DFT results

(1 3 0)-oriented FeCoB surface (Fmmm, no. 69) by DFT (r2SCAN) => surface energy per unit area 2.71 J m⁻²
Zn3Al2Te6 (R3, no. 146) by r2SCAN+rVV10 => average volume per atom 29.9 Å³ per atom
C40 vanadium disilicide by r2SCAN+rVV10 (remark: the magnetic order is undecided) => site magnetic moment (max.) 0.17 μ_B, volume magnetization μ0M 0.06 T, magnitude of the spin polarization at the Fermi level 16 %, energy of the lowest non-ferromagnetic order relative to the ferromagnetic state 1 meV per magnetic atom
AgZn2GaSe4 (I-42m, no. 121) by DD-RSH-CAM with spin-orbit coupling => theoretical bandgap 2.32 eV
BaTm2Te4 (Pnma, no. 62) by the study of doping limits (r2SCAN, against HSE06's band edges) => CBM energy minus n-type Fermi-level pinning energy -0.87 eV, p-type Fermi-level pinning energy above the valence-band maximum -0.58 eV
ZrTiAl (P6_3/mmc, no. 194), spin-paired calculation by DFT (r2SCAN) => mass density 4.92 g/cm3, cohesive energy (E_coh) 4.97 eV/atom, DOS(EF) 0.90 per eV per atom
Sc2Mn3Co (Cmcm), (010) surface by DFT (r2SCAN) => work function φ 3.52 eV
Ca3Rh4Ge4 (I-43m, no. 217) by DFT (r2SCAN) => magnetization M 0.00 μ_B/atom
Ni2CrTe3 (P3m1, no. 156) by r2SCAN+rVV10 => average volume per atom 22.0 Å³ per atom
Nb3V5 (Cmmm, no. 65) by DFT (r2SCAN) (remark: the magnetic order is undecided) => site magnetic moment (max.) 0.67 μ_B, volume magnetization μ0M 0.00 T, magnitude of the spin polarization at the Fermi level 0.00 %
alacranite (As8S9), Si_{As} by the study of a defect (r2SCAN+rVV10, against HSE06's band edges) => defect formation enthalpy at mid-gap EF under the growth conditions most favourable to the defect 1.77 eV
Mg8V5O16 (C2/m, no. 12), element: O by r2SCAN+U => surface oxygen vacancy formation energy 4.24 eV
Cs3In2Bi2 (Immm, no. 71) by r2SCAN+rVV10 (remark: the magnetic order is undecided) => site magnetic moment (max.) 0.03 μ_B, volume magnetization μ0M 0.01 T, magnitude of the spin polarization at the Fermi level 13 %
Al3BC (P6_3cm, no. 185) by DFT (r2SCAN) => average volume per atom 12.1 Å³ per atom
CoF2 (cobalt fluoride) (P4_2/mnm, no. 136) by r2SCAN+U => mass density 4.59 g/cm3, decomposition energy ΔEd (compound minus competing phases) -343 meV atom⁻¹ [measured: density = 4.46 g/cm³ (tetragonal)]
NaNdO2 (R-3m, no. 166) by DFT (r2SCAN) => E_f -2.85 eV/atom
BaNd2S4 (Pnma, no. 62) by r2SCAN+rVV10 => E_f -2.46 eV/atom
Mo3Se4 (R-3) by DFT (r2SCAN) => E_f -0.61 eV/atom
LaNiRuB2 (I-4m2), (001) surface by RPA, on RPBE's structures => CO adsorption energy (RPA) -1.31 eV
AgMgGaTe3 (I-42d, no. 122) by DFT (r2SCAN) => average volume per atom 31.7 Å³ per atom
Mo3B2 (P4/mbm, no. 127), dilute-limit Hf incorporation by DFT (r2SCAN) => solution energy of Hf -0.85 eV, ΔH_sol(Hf) at saturation 0.31 eV, V(cell with one Hf solute) − V(pristine cell) 3.9 Å^3
Cu3BSe4 (I-42m, no. 121) by r2SCAN+rVV10 => elongation of the equilibrium morphology 1, flatness of the Wulff construction 1, Wulff area ratio A_{hkl}/A_total for the dominant form 48 %, Wulff-shape surface energy Σγ_hkl A_hkl/ΣA_hkl 0.61 J m⁻², formation energy of a 5 nm nanoparticle -0.127 eV/atom, sphericity (Wulff construction) 0.93
Zr4BN3 (Pm-3m, no. 221), dilute-limit Cu incorporation by DFT (r2SCAN) => solution energy of Cu 1.49 eV, ΔH_sol(Cu) at saturation 1.67 eV, V(cell with one Cu solute) − V(pristine cell) 6.9 Å^3, heat of solution at saturation minus that from the element 0.18 eV
CaTm2Se4 (P2/m, no. 10) by hybrid DFT (HSE06) => E_f -2.14 eV/atom
MgHf2N3 (P-3m1), (10-12) surface by DFT (r2SCAN) => surface energy per unit area 1.49 J m⁻²
Sb(SeO4)F3 (P2_12_12_1, no. 19) by HSE06+D3 => magnetization M 0.00 μ_B/atom
Co5Ir3 (C2/c, no. 15) by DFT (r2SCAN) => site magnetic moment (max.) 2.01 μ_B, volume magnetization μ0M 1.29 T, magnitude of the spin polarization at the Fermi level 24 %, energy of the lowest non-ferromagnetic order relative to the ferromagnetic state 86 meV per magnetic atom
TbNi2In (Pmma, no. 51) by r2SCAN, from the Fermi surface => directionally averaged Drude plasma energy 3.99 eV
(21-30)-oriented Nb2PtAl3 surface (P6_3/mmc, no. 194) by r2SCAN+rVV10 => surface energy per unit area 2.50 J m⁻²
Mn31CrN32 (I4/mmm, no. 139) by DFT (r2SCAN) => site magnetic moment (max.) 3.44 μ_B, volume magnetization μ0M 0.01 T, magnitude of the spin polarization at the Fermi level 3 %, energy of the lowest non-ferromagnetic order relative to the ferromagnetic state -124 meV per magnetic atom
Co2(PO4)F (Cc, no. 9) by r2SCAN+U => E_f -2.12 eV/atom
Mo2RuB2 (Pnnm, no. 58) by DFT (r2SCAN) => E_f -0.41 eV/atom